{"compound": "gaseous InCl2(OMe)", "system": "name: dichloro(methoxo)indium", "method": "ωB97X-D3(BJ)", "zero-point energy [eV]": 1.193, "lowest harmonic wavenumber [cm-1]": 49, "highest harmonic wavenumber [cm-1]": 3107}
{"compound": "gaseous TeCl(NHMe)⁻", "system": "doublet, anion of: chloro(methylamido)tellurium", "method": "ωB97X-D3(BJ)", "zero-point energy [eV]": 1.463, "lowest harmonic wavenumber [cm-1]": 44, "highest harmonic wavenumber [cm-1]": 3589}
{"compound": "gaseous MoOBr", "system": "name: bromooxomolybdenum", "method": "ωB97X-D3(BJ)", "zero-point energy [eV]": 0.092}
{"compound": "gaseous Sn(dmamp)2⁻", "system": "doublet, rearranged, anion of: bis(1-dimethylamino-2-methyl-2-propoxo)tin", "method": "ωB97X-D3(BJ)", "remark": "the ion is at best metastable", "zero-point energy [eV]": 10.846}
{"compound": "gaseous SnO(OH)", "system": "name: hydroxooxotin", "method": "ωB97X-D3(BJ)", "zero-point energy [eV]": 0.396}
{"compound": "gaseous SnMe2(OMe)⁻", "system": "singlet, anion of: methoxodimethyltin", "method": "ωB97X-D3(BJ)", "zero-point energy [eV]": 3.004}
{"compound": "gaseous PbF⁻", "system": "triplet, anion of: lead monofluoride", "method": "ωB97X-D3(BJ)", "zero-point energy [eV]": 0.025, "harmonic wavenumber [cm-1]": 399}
{"compound": "gaseous TaCl4(OiPr)", "system": "name: tetrachloro(isopropoxo)tantalum", "method": "ωB97X-D3(BJ)", "zero-point energy [eV]": 2.838}
{"compound": "gaseous CoCl(CO)", "system": "name: carbonylchlorocobalt", "method": "ωB97X-D3(BJ)", "zero-point energy [eV]": 0.244, "lowest harmonic wavenumber [cm-1]": 60, "highest harmonic wavenumber [cm-1]": 2196}
{"compound": "gaseous Sb(CF3)⁺", "system": "doublet, cation of: (trifluoromethyl)antimony", "method": "ωB97X-D3(BJ)", "zero-point energy [eV]": 0.352, "lowest harmonic wavenumber [cm-1]": 138, "highest harmonic wavenumber [cm-1]": 1331}
{"compound": "gaseous SiMe3(iBu)⁺", "system": "doublet, cation of: isobutyltrimethylsilane", "method": "ωB97X-D3(BJ)", "zero-point energy [eV]": 6.323}
{"compound": "gaseous IrH(PF3)3⁻", "system": "doublet, anion of: hydridotris(trifluorophosphine)iridium", "method": "ωB97X-D3(BJ)", "zero-point energy [eV]": 1.042}
{"compound": "gaseous MoCpCl2⁺", "system": "triplet, cation of: dichloro(cyclopentadienyl)molybdenum", "method": "ωB97X-D3(BJ)", "zero-point energy [eV]": 2.416}
{"compound": "gaseous PI3⁺", "system": "doublet, cation of: phosphorus triiodide", "method": "ωB97X-D3(BJ)", "zero-point energy [eV]": 0.093}
{"compound": "gaseous Ge(NCO)4⁺", "system": "doublet, cation of: tetrakis(isocyanato)germane", "method": "ωB97X-D3(BJ)", "zero-point energy [eV]": 1.464}
{"compound": "gaseous Ti(vinyl)4⁺", "system": "doublet, rearranged, cation of: tetravinyltitanium", "method": "ωB97X-D3(BJ)", "zero-point energy [eV]": 4.646}
{"compound": "gaseous VO2F⁺", "system": "doublet, cation of: fluorodioxovanadium", "method": "ωB97X-D3(BJ)", "zero-point energy [eV]": 0.206}
{"compound": "gaseous OsMe3⁺", "system": "triplet, cation of: trimethylosmium", "method": "ωB97X-D3(BJ)", "zero-point energy [eV]": 2.898}
{"compound": "gaseous Fe(PF3)2⁺", "system": "quartet, cation of: bis(trifluorophosphine)iron", "method": "ωB97X-D3(BJ)", "zero-point energy [eV]": 0.588}
{"compound": "gaseous TiF4(py)⁻", "system": "doublet, in loosely held pieces, anion of: tetrafluoro(pyridine)titanium", "method": "ωB97X-D3(BJ)", "zero-point energy [eV]": 2.657}
{"compound": "gaseous TaCl5(NCMe)⁺", "system": "doublet, cation of: (acetonitrile)pentachlorotantalum", "method": "ωB97X-D3(BJ)", "zero-point energy [eV]": 1.480}
{"compound": "gaseous Si(vinyl)Cl2⁺", "system": "singlet, cation of: dichloro(vinyl)silicon", "method": "ωB97X-D3(BJ)", "zero-point energy [eV]": 1.291, "lowest harmonic wavenumber [cm-1]": 99, "highest harmonic wavenumber [cm-1]": 3259}
{"compound": "gaseous HCHO", "system": "name: formaldehyde", "method": "ωB97X-D3(BJ)", "zero-point energy [eV]": 0.732}
{"compound": "gaseous BF3(thf)", "system": "name: trifluoro(tetrahydrofuran)boron", "method": "ωB97X-D3(BJ)", "zero-point energy [eV]": 3.629}
{"compound": "gaseous AuMe(C2H4)⁺", "system": "doublet, cation of: (ethylene)(methyl)gold", "method": "ωB97X-D3(BJ)", "zero-point energy [eV]": 2.391}
{"compound": "gaseous WMe3⁺", "system": "triplet, cation of: trimethyltungsten", "method": "ωB97X-D3(BJ)", "remark": "a ground state's spin is unsure", "zero-point energy [eV]": 2.810}
{"compound": "gaseous NbH5", "system": "name: niobium pentahydride", "method": "ωB97X-D3(BJ)", "zero-point energy [eV]": 0.848, "lowest harmonic wavenumber [cm-1]": 156, "highest harmonic wavenumber [cm-1]": 1965}
{"compound": "gaseous TiF2(NMe2)2", "system": "name: bis(dimethylamido)difluorotitanium", "method": "ωB97X-D3(BJ)", "zero-point energy [eV]": 4.611}
{"compound": "gaseous SiEtF3⁻", "system": "doublet, anion of: ethyltrifluorosilane", "method": "ωB97X-D3(BJ)", "remark": "the ion is at best metastable", "zero-point energy [eV]": 1.982}
{"compound": "gaseous InCl3(py)", "system": "name: trichloro(pyridine)indium", "method": "ωB97X-D3(BJ)", "zero-point energy [eV]": 2.596}
{"compound": "gaseous BMe(PH3)⁻", "system": "doublet, anion of: methyl(phosphine)boron", "method": "ωB97X-D3(BJ)", "zero-point energy [eV]": 1.687}
{"compound": "gaseous Nb(NMe2)4⁺", "system": "singlet, cation of: tetrakis(dimethylamido)niobium", "method": "ωB97X-D3(BJ)", "zero-point energy [eV]": 9.003}